{"compound": "splitting of Al(CH3)2Cl* into Al(CH3)Cl* and CH3* on the aluminum-terminated (110) face of Al3Ti already carrying 8.6 adsorbed bromine atoms per square nanometer", "system": "supercell area of 1.4 nm²", "method": "optB88-vdW//rev-vdW-DF2", "remark": "the same calculation in rev-vdW-DF2 missed its lab check on clean surfaces' barriers; the layer has a lower arrangement that the search missed; counts from the reactant's rearranged layer; the top may be too high, as its layer is in a higher form than the reactant's; may include a further rebuilding of the surface; a lower path, on which other bonds change too, may exist; only an estimate, as no saddle converged", "transition-state energy relative to the gas-phase reactant [eV]": 4.34}
{"compound": "reactant complex of the gas-phase oxidative addition Ir(MeCp) + HBr → IrH(MeCp)Br", "system": "S = 1", "method": "ωB97X-D3(BJ)", "interatomic distance R(Br-H) for the bond cleaved during the reaction [Å]": 1.43, "Mayer bond order of the reaction's scissile Br–H bond": 0.93, "iridium–bromine distance for the bond that the reaction forms [Å]": 2.45, "Mayer bond index of the Ir-Br bond that the reaction creates": 0.58, "iridium–hydrogen distance for the bond that the reaction forms [Å]": 3.17, "Mayer bond index of the Ir-H bond that the reaction creates": 0.02}
{"compound": "Te-doped 4H-SiC (P6₃mc, 0.781% of C sites substituted, 3.8×10²⁰ cm⁻³)", "system": "ordered neutral dopants, h site next to 4 Si, undoped-host r2SCAN lattice, site symmetry Cs, no SOC", "method": "TASK on r2SCAN geometries", "remark": "not checked against measurements; another form is close in energy, and other methods may prefer it; other states lie between the host-like edges", "computed doping-induced change in the separation of the host-like conduction and valence band edges [eV]": 0.013}
{"compound": "unmodified GaN (10-10) surface", "system": "ordered monolayer of the amine C10H6F17N (R-NH2 → RNH2*, R = 1H,1H,2H,2H-perfluorodecyl), molecular coverage 2.43 nm⁻², 2 per periodic cell", "method": "BEEF-vdW on rev-vdW-DF2 geometries", "remark": "not checked against measurements; protons moved, so the layer isn't quite the equation's product", "ΔE_rxn per molecule (vs uncoated surface + gas, negative if favourable) [eV]": -2.69}
{"compound": "Si4O5N2 in the amorphous state", "system": "reaction Si-N + H2 → Si-H + H-N of one molecule with one Si-N bond, one site chosen for a low TS energy: bond length 1.8 Å, Si under attack bound to 3 N and 1 O, departing N bound to 3 Si at 88° and 129° from the bond", "method": "r2SCAN+rVV10", "remark": "barely checked against measurements; a learned potential made the glass; probably about 0.2 eV too low, to judge by coupled cluster on molecules", "reaction barrier measured from the free molecule and the empty glass [eV]": 1.39, "E_act with respect to the molecule's most favorable state next to the bond [eV]": 1.51}
{"compound": "amorphous Si3N4 with 4.3 NH2 and 4.3 NH per nm²", "system": "etch step (*N)3SiF + HCl(g) → (*N)2SiClF + *NH (HCl breaking the Si-N back bond), at the Si that starts bonded to F at 1.61, N at 1.74, N at 1.74 and N at 1.75 Å, whose 1.74 Å bond breaks, 1.16 nm² cell", "method": "transition-state theory on rev-vdW-DF2//r2SCAN+rVV10", "remark": "r2SCAN+rVV10 missed its lab check on barriers; a higher saddle may lie on the way; its edge-sharing tetrahedra may be unusually reactive; one patch of a glass that a learned potential made; one site of one small amorphous model; the saddle covers only a later part of the step; the surface is metastable, as it has a lower form", "log base 10 of the number of barrier crossings per second per open site from the gas at 250 °C and 1 Torr": -10.3, "log base 10 of the number of barrier crossings per second per open site from the gas at 600 °C and 1 Torr": -5.3}
{"compound": "zinc blende BN", "system": "Mn_i, most stable configuration on the diffusion path", "method": "HSE06", "remark": "a rival form or path lies close; not checked against measurements", "relaxation volume for q = +2, E_F at the VBM [Å³]": 15.0, "relaxation volume ΔV_rel of the +2 charge state, Fermi energy at the conduction band edge [Å³]": 16.1}
{"compound": "SiMe3(OH) adsorbed on bare NiAl(110)", "system": "intact molecule, surface coverage 1.08 nm^-2", "method": "r2SCAN+rVV10", "largest change in silicon-carbon bond length on adsorption [Å]": -0.017}
{"compound": "wurtzite AlN", "space_group": "No. 186", "system": "(H_i + Zr_Al) complex, charge +1, spin 1/2, about Cs symmetry, nucleus: Al with 4 N at 1.88 to 1.90 Å, 3.92 Å from the atom with the most spin, mean of 2 alike", "method": "DD-PBE0 on HSE06 geometries", "remark": "this charge is never the stable one", "N↑ − N↓ in the atom's Voronoi cell [electrons]": 0.013}
{"compound": "MFM capacitor at 0 V (ferroelectric: tetragonal P4mm PbTiO3 (001), both electrodes: Au (001))", "system": "16 cation planes thick, ending in TiO2 below and PbO above, fcc Au strained to fit the film, abrupt single-domain model, polarized toward the top interface, at the interface that the polarization points toward", "method": "r2SCAN+rVV10", "remark": "not checked against measurements; the electrode is strained by up to 5.7%", "d_int (last cation plane of the film to first plane of the electrode) [Å]": 2.75, "interface-plane rumpling on the electrode side [Å]": 0.08, "Bader charge summed over the near half of the electrode, per interface area [e/nm²]": -1.88, "mean Bader charge q_Bader of the film's outermost O [e]": -1.17, "maximum protrusion of film oxygen beyond the film's outermost cations [Å]": -0.40}
{"compound": "homogeneous gas reaction in which TiBr4 and TiCl4 swap ligands to yield TiBr3Cl and TiBrCl3", "method": "transition-state theory with Eckart tunneling on r2SCAN-D4//ωB97X-D3(BJ)", "remark": "not checked against measurements", "log10(k_∞/cm³ molecule⁻¹ s⁻¹) at 100 °C": -17.8, "log10(k_∞/cm³ molecule⁻¹ s⁻¹) at 200 °C": -17.2, "log10(k_∞/cm³ molecule⁻¹ s⁻¹) at 300 °C": -16.8, "log10(k_∞/cm³ molecule⁻¹ s⁻¹) at 400 °C": -16.5}
{"compound": "Ga2O3 in the amorphous state", "system": "Ga atom (bonded to 4 O; to 5 O without the defect; 2.20 Å from the defect) at an O vacancy holding one H (charge +1; as H on metal; the missing O was bonded to 3 Ga; nearest metals Ga at 2.0 Å, Ga at 2.0 Å, Ga at 2.2 Å, Ga at 3.1 Å and Ga at 3.3 Å)", "method": "HSE06 on r2SCAN geometries", "remark": "such values missed their lab check; a learned potential made the glass", "⁷¹Ga quadrupolar coupling constant C_Q [MHz]": 22.8}
{"compound": "single S atom inserted into amorphous Ta36Si14N50", "system": "neglecting quantum-mechanical tunneling, mean for the set of cells", "method": "r2SCAN + harmonic transition-state theory", "remark": "not checked against measurements; a cell of the glass isn't fully settled; the settled glass's own saddles weren't calculated, which makes the barrier unsure; a most stable site has a host atom moved to another place, and a lower one may have been missed; mostly host atoms move at a saddle, so the prefactor is poor; leaves out a cell with no converged saddle; for H in metallic glasses such barriers are mostly above the measured ones; a learned potential made the glass; may be off by several orders of magnitude", "base-10 logarithm of the diffusivity in m²/s at 25 °C": -69.7, "base-10 logarithm of the diffusivity in m²/s at 100 °C": -57.0, "base-10 logarithm of the diffusivity in m²/s at 400 °C": -34.7}
{"compound": "tetragonal TiO2", "space_group": "No. 141", "system": "anatase structure", "method": "PBEsol", "lattice parameter a [Å]": 3.770, "lattice constant c [Å]": 9.553}
{"compound": "the reaction PF3* → PF2* + F* on Mo/Si-terminated tetragonal MoSi2(110)", "method": "harmonic transition-state theory on r2SCAN+rVV10//rev-vdW-DF2", "remark": "the same calculation in rev-vdW-DF2 missed its lab check on barriers", "log10(k_1/s⁻¹), forward step, T = 200 °C": 3.4, "log10(k_1/s⁻¹), forward step, T = 300 °C": 5.0, "log10(k_1/s⁻¹), forward step, T = 400 °C": 6.1, "log10 of the reverse rate coefficient in s⁻¹ per surface site at 300 °C, for unit coverages of the reacting species": 8.0, "log₁₀ of the surface reaction probability per collision from the gas phase at 300 °C": 0.0}
{"compound": "RhCl(PF3)2 adsorbed on Rh(111) precovered with 7.6 CO per nm²", "system": "1.57 nm² cell", "method": "r2SCAN+rVV10//rev-vdW-DF2", "remark": "the same calculation in rev-vdW-DF2 missed its lab check on clean surfaces; it may split as it lands; the slab's lower magnetic state isn't used", "shift in adsorption energy vs. the clean surface (positive if weaker) [eV]": 0.74}
{"compound": "luzonite-type Ga0.75Al0.25As", "system": "Te_As, ordered phase of the alloy", "method": "HSE06", "remark": "this method missed its lab check", "upper limit of the stable charge-state range [e]": 1, "q_min (lowest stable charge state) [e]": 0.00}
{"compound": "alpha-Al2O3", "space_group": "No. 167", "system": "(v_O + C_O) complex, M_tot = 1 μ_B at q = +1, M_tot = 0 μ_B at q = 0, metastable state at q = +1", "method": "r2SCAN + one-dimensional multiphonon theory with HSE06 coupling", "remark": "other routes probably dominate; such values missed their lab check badly, and real capture can be far faster", "hole trapping cross-section at 300 K, direct multiphonon mechanism, trap charge 0 before capture [cm²]": 3.3e-22}
{"compound": "amorphous In-Ga-Zn oxide (In:Ga:Zn = 1:3:6)", "system": "In atom (neighbours O at 2.02, 2.11, 2.19 and 2.22 Å; H at 1.86 Å; nearest metal Zn at 2.85 Å; 1.86 Å from the defect) at an O vacancy holding one H (charge 0; as H on metal; the missing O was bonded to 1 In, 1 Ga and 1 Zn; nearest metals Ga at 2.1 Å, Zn at 2.2 Å, In at 2.2 Å, Zn at 3.3 Å and Zn at 3.5 Å)", "method": "r²SCAN", "remark": "not checked against measurements; a learned potential made the glass; it may ionize in a larger cell; this method's Ga and In couplings were 30 to 70% too small in two measured radicals; the isotropic part lacks core polarization; this form is never the stable one in HSE06", "isotropic hyperfine constant A_iso of ¹¹⁵In [MHz]": 182, "smallest-magnitude principal value of the ¹¹⁵In hyperfine tensor [MHz]": 174, "principal value of A(¹¹⁵In) with the second-largest magnitude [MHz]": 175, "largest-magnitude principal value of the ¹¹⁵In hyperfine tensor [MHz]": 199}
{"compound": "zircon (ZrSiO4)", "system": "W_Si", "method": "G0W0 from r2SCAN + r2SCAN relaxation energies", "remark": "spin-orbit coupling matters here, and is left out; less sure for a partly filled d or f shell; the host's gap may be too narrow; not converged with the cell's size; not checked against measurements", "(+2/+1) thermodynamic transition level above the valence band edge [eV]": 3.74}
{"compound": "monoclinic HfO2", "space_group": "P21/c", "system": "Si on Hf's site next to interstitial Cu, charge 0, spin 1/2, about C1 symmetry, nucleus: O with 1 Si at 1.64 Å and 2 Hf at 2.08 to 2.19 Å, 3.1 Å from the atom with the most spin", "method": "DD-PBE0 on HSE06 geometries", "Fermi contact hyperfine coupling a_iso of ¹⁷O [MHz]": -37.9, "anisotropic part b of the ¹⁷O hyperfine interaction (A∥ = a_iso + 2b) [MHz]": -5.52, "¹⁷O quadrupole coupling constant [MHz]": -2.71, "N↑ − N↓ in the atom's Voronoi cell [electrons]": 0.033}
{"compound": "cubic ordered AlSb0.75As0.25", "space_group": "No. 215", "system": "S_As, ordered phase of the alloy", "method": "HSE06 + a hydrogenic model with r2SCAN's band mass", "remark": "spin-orbit coupling matters here, and is left out; this method missed its lab check", "(+1/0) thermodynamic transition level above the valence band edge [eV]": 1.40, "(+1/0) thermodynamic transition level below the conduction band edge [eV]": 0.02}
{"compound": "bulk InSb (F-43m) in which 6.25% of the antimony sites are occupied by nitrogen (impurity density 9.0×10²⁰ cm⁻³)", "system": "periodically repeated neutral impurity, at the pure host's r2SCAN+rVV10 lattice constants, SOC not included", "method": "TASK on r2SCAN geometries", "remark": "not checked against measurements", "computed host bandgap before doping [eV]": 0.421}
{"compound": "the reactant complex of the gas-phase protolysis Ta(N(CH3)2)5 + HCOOH → Ta(N(CH3)2)4(HCOO) + HN(CH3)2", "system": "singlet", "method": "ωB97M-V//ωB97X-D3(BJ)", "remark": "not checked against measurements", "relative enthalpy at 298 K (vs. separated reactants) [kJ/mol]": -37.6}
{"compound": "hexagonal Re", "space_group": "No. 194", "system": "unsupported (10-10) film with a thickness of 3.11 nm, made, thickness 26 atomic layers, rhenium outermost on each face, cut 0.80 Å above the subsurface layer, 300 K, current flow in the [1-210] direction, resolved by atomic-sphere projection", "method": "r²SCAN", "fraction of the ballistic conductance carried by layer 1 from the top [%]": 6.0, "fraction of the ballistic conductance carried by layer 2 from the top [%]": 4.2, "fraction of the ballistic conductance carried by layer 3 from the top [%]": 4.3, "fraction of the ballistic conductance carried by layer 4 from the top [%]": 3.4, "fraction of the ballistic conductance carried by layer 5 from the top [%]": 3.5, "fraction of the ballistic conductance carried by layer 6 from the top [%]": 3.5}
{"compound": "[Sn(H3SiO4)2(OH)2(H2O)2](aq)", "system": "octahedral, singlet, ligand bound by 2 O, protonated at O ×6; ligand, in any protonation state: silicate", "method": "ωB97M-V/SMD//B3LYP-D4 with no outer waters", "IAO net charge q(Sn) [e]": 1.98, "average IAO charge per H3SiO4 ligand [e]": -0.62, "mean q_IAO per OH ligand [e]": -0.53, "IAO charge per coordinated H2O (avg.) [e]": 0.16, "most positive H atomic charge (IAO) [e]": 0.445}
{"compound": "α-cristobalite SiO2(101) surface with 4.9 single silanol groups per nm²", "system": "gain peak (mostly the antisymmetric C-H stretch of CH3 bonded to N) in the infrared difference spectrum (after less before, reacting groups only, field normal to the surface, 20 cm-1 line width) of the step O-SiMe3* + Sn(NMe2)4 → O-Sn(NMe2)3* + SiMe3(NMe2) (earlier: SiMe3(NMe2) binds at O-H and loses NMe2 as HNMe2), 1.6 nm² surface cell", "method": "r2SCAN+rVV10", "remark": "not checked against measurements; the product may have lower forms", "increase in infrared intensity per cell (equivalent single line of the same height) [km/mol]": 17}
{"compound": "Zn impurity in a Σ3 [1-10](112) symmetric tilt boundary of FCC Ir", "system": "replacing Ir, 5.52 solute atoms per nm²", "method": "r2SCAN + Landauer transport", "remark": "this method missed its lab check on pure metals' clean boundaries; may not be converged", "solute-induced increase in specific grain boundary resistance [fΩ m²]": 0.434, "RA [fΩ m²]": 1.01, "mean electron reflectivity [%]": 66.8, "area-normalised Landauer conductance, G/A [×10¹⁵ S/m²]": 0.6627}
{"compound": "monoclinic ordered Sc0.125Al0.875N", "space_group": "No. 8", "system": "Ce_Sc, ordered phase of the alloy", "method": "r²SCAN", "remark": "this charge state isn't settled", "cerium Bader net charge at a total defect charge of +2 [e]": 2.04}
{"compound": "a single Cu adatom on monolayer 1T-HfSe2", "method": "HSE06+D3(BJ)//r2SCAN+rVV10", "remark": "the same calculation in r2SCAN+rVV10 missed its lab check on metal adatoms; the program warned about an electronic state; may depend on the cell and k-mesh", "adsorption energy referenced to the isolated gas-phase atom (negative if bound) [eV]": -2.490}
{"compound": "an O vacancy near the interface of amorphous Al2O3 on monolayer WSe2", "system": "4.8 Å into the amorphous Al2O3 from interface 1, at a site bonded to 3 Al, Fermi level at the VBM of monolayer WSe2, against O2 molecules", "method": "r2SCAN+rVV10", "remark": "one site in one model; includes a wider rearrangement of the stack; a lower structure may be missing; not checked against measurements", "E_form(q = +2) [eV]": 5.26}
{"compound": "amorphous indium gallium oxide (3:1 In:Ga) with one O replaced by Cl", "system": "O site, first shell in the undefected cell: 2 Ga at 1.84, 1.98 Å + 2 In at 2.24, 2.43 Å", "method": "r²SCAN", "remark": "a learned potential made the glass; not checked against measurements; one site in one model; includes a lasting rearrangement of the glass", "Fermi level, counted upwards from the conduction band minimum, at which the ion takes two electrons and parts into a neutral O vacancy and a distant ion (charge +1) [eV]": 0.96}